At the PBEsol+DMFT at 600 K with a fixed double counting, paramagnetic level, CoGa2 [P4/mmm] shows a DMFT bandgap Eg in the PM phase of 0.0 eV, a DMFT mass enhancement of 1.27, a DMFT Sommerfeld coefficient Cel/T per formula unit of 4.8 mJ/(mol K²), a maximum instantaneous local moment along a single axis (DMFT) of 1.37 μ_B and a largest long-lived local moment of the paramagnet along a single axis from dynamical mean-field theory of 0.13 μ_B.
At the DFT-r2SCAN level, LiMgH3 [R3c] shows a first-step weight loss due to H2 release of 5.88 %.
According to r2SCAN+rVV10, ZnPdTeO6 [P-31c] has an incompressibility of 155 GPa.
At the DFT-r2SCAN level, Ni4Sb [I4/m] shows a net magnetic moment μ of 0.00 Bohr magnetons per atom.
According to DFT-r2SCAN, SrAl2SiO3N2 [P2_12_12_1] has an incompressibility of 126 GPa.
According to r2SCAN+U, MnSn(PO4)2 [P21/m] has a maximum on-site magnetic moment of 4.17 μ_B, a spontaneous magnetization of 0.00 T and an E(lowest non-FM order) − E(FM) of -3 meV per magnetic atom.
At the DFT-HSE06 level, Rb2InGe4As7 [Cm] shows a calculated lowest direct bandgap of 0.09 eV.
According to DFT-r2SCAN, Li3BP2O8 [P-1] has an incompressibility of 71 GPa.
At the r2SCAN+rVV10 level, the (11-23) surface of GeSb4Se4 [P-3m1] shows a surface energy γ of 0.52 J/m^2.
According to r2SCAN+U, the (10-12) surface of Ca2VO3 [P-3m1] has an E_vac − E_VBM of 1.96 eV.
At the DFT-HSE06 level, ErFeF6 [Fm-3m] (remark: 4f levels left out) shows a calculated band-gap energy of 5.31 eV.
According to PBEsol+DMFT at 600 K with a fixed double counting, paramagnetic, V3GaN [Cmcm] has a DMFT bandgap Eg in the PM phase of 0.0 eV, a DMFT mass enhancement of 1.34, a DMFT Sommerfeld coefficient Cel/T per formula unit of 13.7 mJ/(mol K²), a maximum instantaneous local moment along a single axis (DMFT) of 1.86 μ_B and a largest long-lived local moment of the paramagnet along a single axis from dynamical mean-field theory of 0.20 μ_B.
According to r2SCAN+rVV10, the (111) surface of SrS2 [I4/mcm] has a surface energy γ of 0.84 J/m^2.
According to DFT-r2SCAN, hexagonal pentaniobium trisilicide has a density of 7.02 g/cc, a formation energy with respect to competing phases of 107 meV per atom, a cohesive energy of the solid of 6.40 eV atom⁻¹ and an electronic DOS g(EF) of 0.51 per eV per atom. In experiments on Nb5Si3 (P63/mcm), the density is 7.05 g/cm³ (hexagonal, stabilized by carbon, nitrogen and boron).
At the DFT-r2SCAN level, Li2RuO3 [P21/m] shows an incompressibility of 133 GPa.
According to DD-r2SCANH with spin-orbit coupling, TlPt2S3 [P-3m1] has a calculated band-gap energy of 1.45 eV.